formula; system; theory; remark; result
amorphous HfO2 with 6.7 OH per nm²; "reaction O-H* + ZnEt2 → O-ZnEt* + C2H6 (ZnEt2 = diethylzinc) at a full inhibitor layer of (dimethylamino)trimethylsilane (bound by SiMe3(NMe2) + H* → SiC3H9* + C2H7N; 2.5 per nm²), less one molecule per cell,, 1.19 nm² cell, gas at 10 Pa"; transition-state theory on HSE06-D3(BJ)//r²SCAN+rVV10; "not checked against measurements; one patch of a glass that a learned potential made; with estimated vibrations"; "log10(net TOF / s⁻¹) at 150 °C, without competing reactions 4.4; log10(net TOF / s⁻¹) at 250 °C, without competing reactions 4.3; log10(net TOF / s⁻¹) at 350 °C, without competing reactions 4.3"
amorphous SiO2 with 4.1 OH per nm²; "reaction O-H* + CoCp(CO)2 → O-Co(CO)2* + CpH (CoCp(CO)2 = dicarbonyl(cyclopentadienyl)cobalt) at a full inhibitor layer of bis(dimethylamino)dimethylsilane (bound by SiMe2(NMe2)2 + H* → SiC4H12N* + C2H7N; 2.1 per nm²), less one molecule per cell,, 1.45 nm² cell, gas at 10 Pa"; transition-state theory on rev-vdW-DF2//r²SCAN+rVV10; "not checked against measurements; one patch of a glass that a learned potential made; the reference layer relaxed to a lower form; the slab has a lower form; with estimated vibrations"; "log10(net TOF / s⁻¹) at 150 °C, without competing reactions -18.1; log10(net TOF / s⁻¹) at 250 °C, without competing reactions -14.7; log10(net TOF / s⁻¹) at 350 °C, without competing reactions -12.4"
bare Cu(110) surface; "reaction Ru(EtCp)2 → C14H17Ru* + H* (by C-H scission; Ru(EtCp)2 = bis(ethylcyclopentadienyl)ruthenium), 1.08 nm² periodic slab, gas held at 10 Pa"; transition-state theory on rev-vdW-DF2//r²SCAN+rVV10; "this method missed its lab check on sticking probabilities; assumes that the H is carried off; crowded by its periodic images"; "log10(net TOF / s⁻¹) at 150 °C, without competing reactions 0.1; log10(net TOF / s⁻¹) at 250 °C, without competing reactions -0.1; log10(net TOF / s⁻¹) at 350 °C, without competing reactions -0.2; log10(net TOF / s⁻¹) at 450 °C, without competing reactions -0.2"
bare W(110) surface; "reaction [C6H12BO2]* + Hf(NMe2)4 → NMe2* + [C6H12BO2]Hf(NMe2)3* (Hf(NMe2)4 = tetrakis(dimethylamido)hafnium) at a full inhibitor layer of pinacolborane (bound by HBpin → BC6H12O2* + ½ H2; 2.7 per nm²), 1.48 nm² periodic slab, gas held at 10 Pa"; transition-state theory on r²SCAN+rVV10; "not checked against measurements; from a constrained structure, not a true saddle; the final products' energy is unknown; with estimated vibrations"; "log10(net TOF / s⁻¹) at 150 °C, without competing reactions -53.0; log10(net TOF / s⁻¹) at 250 °C, without competing reactions -44.2; log10(net TOF / s⁻¹) at 350 °C, without competing reactions -38.1"
(0001) face of ruthenium with atomic oxygen adsorbed in one of every four hcp hollows (2×2 periodicity); "reaction Hf(NMe2)4 → C8H23HfN4* + H* (by C-H scission, on the surface's metal atoms; Hf(NMe2)4 = tetrakis(dimethylamido)hafnium) at a full inhibitor layer of aniline (bound by aniline → C6H6N* + ½ H2; 4.0 per nm²), 1.76 nm² periodic slab, gas held at 10 Pa"; transition-state theory on r²SCAN+rVV10; "not checked against measurements; a product has no bond to the surface, and might desorb; assumes that the H is carried off; with estimated vibrations"; "log10(net TOF / s⁻¹) at 150 °C, without competing reactions -14.8; log10(net TOF / s⁻¹) at 250 °C, without competing reactions -13.0; log10(net TOF / s⁻¹) at 350 °C, without competing reactions -11.8"
a-Si3N4 with 4.3 NH2/nm² and 4.3 NH/nm²; "reaction [C8H17O3P]H* + MoO2Cl2 → [C8H17O3P]MoO2Cl* + HCl at a full inhibitor layer of octylphosphonic acid (bound by OctPO3H2 + NH2* → PC8H18O3* + NH3; 4.3 per nm²), less one molecule per cell,, 1.16 nm² periodic slab, gas held at 10 Pa"; transition-state theory on HSE06-D3(BJ)//r²SCAN+rVV10; "not checked against measurements; a chelated product may be lower; an unconfirmed saddle; its edge-sharing tetrahedra may be unusually reactive; one patch of a glass that a learned potential made; the reference layer relaxed to a lower form; the separated products may be too high; the slab has a lower form; with estimated vibrations"; "log10(net TOF / s⁻¹) at 250 °C, without competing reactions -0.5; log10(net TOF / s⁻¹) at 400 °C, without competing reactions -0.6; log10(net TOF / s⁻¹) at 550 °C, without competing reactions -0.6"
TiN (100), bare; "reaction [C4H9S]* + MoO2(acac)2 → acac* + [C4H9S]MoO2(acac) (MoO2(acac)2 = bis(acetylacetonato)dioxomolybdenum) at a full inhibitor layer of butanethiol (bound by BuSH → C4H9S* + ½ H2; 5.6 per nm²), 1.78 nm² periodic slab, gas held at 10 Pa"; transition-state theory on rev-vdW-DF2//r²SCAN+rVV10; "not checked against measurements; from a constrained structure, not a true saddle; its electronic state is in doubt; the final products' energy is unknown; the reference layer relaxed to a lower form; with estimated vibrations"; "log10(net TOF / s⁻¹) at 150 °C, without competing reactions -83.0; log10(net TOF / s⁻¹) at 250 °C, without competing reactions -68.2; log10(net TOF / s⁻¹) at 350 °C, without competing reactions -58.1"
bare Mo(110); "reaction MoCl5 → MoCl4* + Cl* at a full inhibitor layer of 1,3-diisopropylimidazol-2-ylidene (bound by IiPr → C9H15N2* + ½ H2; 2.0 per nm²), 1.54 nm² cell, gas at 10 Pa"; transition-state theory on rev-vdW-DF2//r²SCAN+rVV10; "not checked against measurements; each molecule is taken to wait as the bound ion; from a constrained structure, not a true saddle; the adsorbed precursor is ionized, so this holds only at about one per cell; the product can fall back, so it assumes a further step that takes 1 s; the reference layer relaxed to a lower form; with estimated vibrations"; "log10(net TOF / s⁻¹) at 250 °C, without competing reactions -2.2; log10(net TOF / s⁻¹) at 400 °C, without competing reactions -2.0; log10(net TOF / s⁻¹) at 550 °C, without competing reactions -2.4"